| Formula | System | Method | Remark | net Pt gain per ALD cycle at a substrate temperature of 400 °C [atoms/nm²] | net Si gain per ALD cycle at a substrate temperature of 400 °C [atoms/nm²] |
|---|---|---|---|---|---|
| thermal ALD of PtSi on Si-terminated PtSi(011) (axes b < a < c) from Pt(PF3)4, then Si3H8 | doses: 10 Pa for 2 s then 100 Pa for 10 s, with 5 s purges | a mean-field microkinetic model on RPBE//rev-vdW-DF2 (worse than guessing on published processes) | this model missed its lab check; growth from the precursor alone may be false; its growth probably isn't truly self-limited; saturation is unsure, as dense layers rebuild the surface; no growth of PtSi; that may be false, as this functional puts deposition too far uphill | 0.00 | 0.00 |